Simulation summary

| crystal | symmetry | system | theory | remark | result | experiment |
|---|---|---|---|---|---|---|
| InAl4AsPSb3 | P1 | P1 order with 60% unlike pairs | DFT (PBEsol) | - | energy of formation -0.2 eV/atom | - |
| NpNi2Ge2 | P4/mmm | +0.5% uniaxial strain along [001] | DFT (r2SCAN) | - | net moment 0.0 μB/atom | - |
| LaNiRhSn2 | P4/nmm | -4.5% biaxial strain in the (001) plane, other dimensions held | DFT (r2SCAN) | - | mean distance to the nearest neighbour 2.649 Å; shortest distance from Sn to its first shell of neighbours 2.452 Å; longest distance from Sn to its first shell of neighbours 2.574 Å | - |
| Cu4LiAl | C2/m | - | PET-OMAD-S (machine-learned potential) | - | energy of formation -0.1 eV/atom | - |
| Sc3IrO6 | R-3 | -0.5% biaxial strain in the (0001) plane | SevenNet-l3i5 (machine-learned potential) | - | volume 12 Å³/atom | - |
| C10H4Cl2N4Te4 | P2_1/c | - | r²SCAN+D3(BJ)-ATM | - | computed band gap 0.8 eV | - |
| CsRbSn2O3 | R-3m | - | DFT (LDA) | - | energy of formation -1.7 eV/atom | - |
| NbNO2F6 | C2/m | on the lattice of VNO2F6 | r²SCAN+D3(BJ) | doubtful | mean distance to the nearest neighbour 1.670 Å; mean distance from the Nb site to its 6 nearest neighbours 1.902 Å | - |
| CaLaIr4As4 | P4/mmm | +3% biaxial strain in the (001) plane | DFT (r2SCAN) | - | volume 20 Å³/atom | - |
| ordered Ta0.5Nb0.5Co3 | Pmm2 | - | DFT (r2SCAN) | - | longitudinal speed of sound in a polycrystal 5.495 km/s; transverse speed of sound in a polycrystal 2.839 km/s; elastic Debye temperature 410.4 K | - |
| MnFe11Ir4 | Pm-3m | - | r²SCAN+rVV10 | - | density of states within about 0.4 eV of the Fermi level 0.567 states/eV per atom; spin polarisation near the Fermi level -36.33 %; largest spin moment on one atom 3.536 μB | - |
| BaScCuSe3 | Cmcm | +3% uniaxial strain along [100], other dimensions held | DFT (PBEsol) | - | mean electron mass 0.70 m_e | - |
| Co5Pd2Ni5 | C2/m | - | DFT (r2SCAN) | - | shortest distance from Ni to its first shell of neighbours 2.410 Å; longest distance from Ni to its first shell of neighbours 2.645 Å | - |
| Nb3Si4C7 | R3m | - | SevenNet-0 (machine-learned potential) | - | lowest optical phonon at the zone centre (negative if imaginary) 49.22 cm⁻¹ | - |
| MoIr3 | P63/mmc | - | OFR2 | - | computed band gap 0.0 eV | - |
| CuBi3O6 | P2/m | - | MACE-MPA-0 (machine-learned potential) | - | shear modulus (Hill average) 27.66 GPa; Young's modulus (Hill average) 74.62 GPa; Poisson's ratio (Hill average) 0.349; longitudinal speed of sound in a polycrystal 3.720 km/s; transverse speed of sound in a polycrystal 1.793 km/s; elastic Debye temperature 242.4 K | - |
| RbCo3O6 | C2/m | +2% biaxial strain in the (010) plane | hybrid DFT (HSE06) | doubtful: the run may have ended in a false, metastable or unconverged electronic or spin state | largest spin moment on one atom 1.045 μB | - |
| ordered Ga0.6Al0.4As | I-4m2 | +2% biaxial strain in the (001) plane, other dimensions held | hybrid DFT (HSE06) | doubtful: the k-mesh, or the interpolation on it, may be too coarse | computed smallest direct gap 1.462 eV | Ga0.6Al0.4As (alloy, F-43m): band gap = 1.92 eV (film, 296 K, band-edge photoluminescence peak energy, composition by AES) |
| TlErS2 | P6_3/mmc | - | PET-OMat-S (machine-learned potential) | - | lowest optical phonon at the zone centre (negative if imaginary) 31.27 cm⁻¹ | - |
| Ca3Ag2Ga | P4/mmm | - | HISS | - | lowest optical phonon at the zone centre (negative if imaginary) 60.62 cm⁻¹ | - |
| VIr3 | I4/mmm | - | PET-OMat-S (machine-learned potential) | - | energy of formation -0.4 eV/atom | - |
| PbZrO3 | Amm2 | +3% shear strain between [100] and [010] | G0W0+BSE | - | refractive index at 589 nm with excitons 2.550 | unstrained PbZrO3 (Pbam): refractive index = 2.16 (at 589 nm, least principal value) |
| InGa2Sb3As6 | P3m1 | - | AM05 | - | energy of formation 0.0 eV/atom | - |
| W2MoS2Se2Te2 | P3m1 | +3% biaxial strain in the (0001) plane, other dimensions held | r²SCAN+D3(BJ) | - | mean distance to the nearest neighbour 2.576 Å; shortest distance from W to its first shell of neighbours 2.470 Å; longest distance from W to its first shell of neighbours 2.558 Å | - |